Calculations on an O atom (neighbours Ga at 1.83 Å (which has 4 O), Zn at 1.94 Å (4 O), Zn at 2.01 Å (5 O); 1.5 Å from the defect) at an O vacancy (charge +2; the missing O was bonded to 4 Zn; nearest metals Zn at 1.8 Å, Zn at 2.1 Å, Zn at 2.4 Å, Zn at 2.5 Å and Ga at 3.0 Å) in amorphous Ga-Zn oxide (Ga:Zn = 1:1) with HSE06 on r²SCAN geometries (remark: such values missed their lab check; a learned potential made the glass) yield a ¹⁷O NMR quadrupolar coupling parameter C_Q of 5.48 MHz and a quadrupolar asymmetry of 0.55.
With PBEsol, we obtain for the band of the O-H stretch of weakly hydrogen-bonded OH bonded to Si (the lower in wavenumber of 2 such; 2 modes per cell) at the reacting site after the step O-SiMe3* + AlCl3 → O-AlCl2* + SiMe3Cl (earlier: SiMe3(NMe2) binds at O-H and loses NMe2 as HNMe2) on SiO2(101) (α-cristobalite, 4.9 single silanols/nm²) (in-plane cell area of 1.6 nm²) (remark: not checked against measurements; the product may have lower forms) an IIR per cell (E ⊥ surface) of 110 km/mol.
Calculations on C on O's site in wurtzite ZnO (P63mc) (net spin 1 μB at charge +3 and 0 μB at charge +2, in a metastable form at charge +3) with HSE06 (remark: one charge is never the lowest (negative U)) yield an ε(+3/+2) − Ev of 0.96 eV and an Ec − ε(+3/+2) of 1.58 eV.
With ωB97M-V//r²SCAN+rVV10, we obtain for the reaction Al* + F* + Htfac(g) → Al(tfac)* + HF(g) (tfac = trifluoroacetylacetonate) at a top Al atom (originally bonded to 6 F) on alpha-AlF3 (01-12), 6-fold coordinated site (surface area of 1.92 nm² per cell) (remark: not checked against measurements) a ligand-uptake reaction energy of -1.49 eV.
Calculations on Cr on Co's site in CoSi2 (Fm-3m) with RPBE on r²SCAN geometries yield a magnetic moment on the Cr atom of 1.55 μ_B.
With r²SCAN on HSE06 geometries, we obtain for the Fe–Sn complex (Fe_Ga–Sn_Ga) in wurtzite GaN (charge 0, spin 2, about Cs symmetry, nucleus: N with 2 Ga at 1.92 Å, 1 Sn at 2.00 Å and 1 Fe at 2.10 Å, 2.1 Å from the atom with the most spin) a ¹⁴N nuclear quadrupole coupling constant of -1.57 MHz and a ∫(ρ↑ − ρ↓) dV over the atom's Voronoi cell of 0.060 electrons.
Calculations on gaseous AlMe2(hmds) (name: (bis(trimethylsilyl)amido)dimethylaluminium) with binary-encounter-Bethe (BEB) theory on Hartree-Fock orbitals with an ωB97M-V threshold (remark: this method missed its lab check) yield a peak total electron-impact ionisation cross-section of 33.8 Å².
With r2SCAN, we obtain for an O atom (bonded to 1 In and 2 Ga; 3.16 Å from the defect) at interstitial H (charge -1; as a hydroxyl; nearest metals Zn at 2.5 Å, Zn at 2.5 Å, Ga at 2.6 Å, Ga at 2.6 Å and Ga at 2.9 Å) in amorphous indium gallium zinc oxide with an atomic ratio of In:Ga:Zn = 1:2:1 (remark: not checked against measurements; a learned potential made the glass; metals trap two of the electrons, and in HSE06 such forms are almost never as stable as charge +1; includes a lasting rearrangement of the glass; without the cell's charged background, about 0.2 eV higher per unit of positive charge; with the core hole its sign may differ) an initial-state ΔBE(O 1s) vs. the O mean in the defect-free film of 0.28 eV and an initial-state O 1s core-level shift (CLS) from the same atom's binding energy in the pristine structure of 0.13 eV.
Calculations on V at the coincidence-lattice interface between Cu(111) and Si-terminated 3C-SiC(111) (most energetically favourable site, 1 impurity atom per 0.72 nm², cell matching 13:9, misorientation 13.9°, strain on SiC -1.4%/-1.4%) with r2SCAN (remark: an idealized interface, with no sites tried inside the SiC) yield a minimum V-C distance from the solute of 2.41 angstrom, a minimum V-Cu distance from the solute of 2.53 angstrom, a minimum V-Si distance from the solute of 2.56 angstrom, a Bader charge on the V solute atom of 1.04 e, a magnetic moment of the V solute (Hirshfeld) of 1.81 μ_B and a Voronoi cell volume of the V solute of 12.6 Å³.
With transition-state theory on r²SCAN+rVV10, we obtain for the reaction H2O → OH* + H* (dissociative adsorption) on clean Au(111) (A = 1.16 nm² per surface cell) (remark: this method missed its lab check on barriers) a log10 of the rate in s⁻¹ per unoccupied site for gas-phase reactant at 1 Torr crossing the barrier at 100 °C of -15.7, a log10 of the rate in s⁻¹ per unoccupied site for gas-phase reactant at 1 Torr crossing the barrier at 200 °C of -11.9, a log10 of the rate in s⁻¹ per unoccupied site for gas-phase reactant at 1 Torr crossing the barrier at 300 °C of -9.4, a log10 of the rate in s⁻¹ per unoccupied site for gas-phase reactant at 1 Torr crossing the barrier at 400 °C of -7.6, a log10 of the rate constant in s⁻¹ from the adsorbed state at 100 °C of -10.7 and a log10 of the rate constant in s⁻¹ from the adsorbed state at 200 °C of -6.1.
Calculations on interstitial O near the amorphous Al2O3/β-Ga2O3(-201) interface (at a depth of 3.1 Å in amorphous Al2O3 from interface 1, bonded to 2 Al + 1 O for q = +2 and to 3 Al for q = -2) with HSE06 (remark: one site in one model; its depth differs with its charge; this method missed its lab check; includes rebonding) yield a ΔQ (+2/+1) of 8.7 amu^½ Å.
Calculations on heavily germanium-doped GaSb (F-43m, 1.1×10²¹ dopant atoms/cm³ on 6.25% of the antimony sites) (non-SOC calculation, ordered array of charge-neutral dopants, undoped r2SCAN+rVV10 cell parameters) with HSE06 on r²SCAN geometries (remark: this method missed its lab check) yield a computed Δ(EC − EV) on doping for the host-like band edges of -0.093 eV.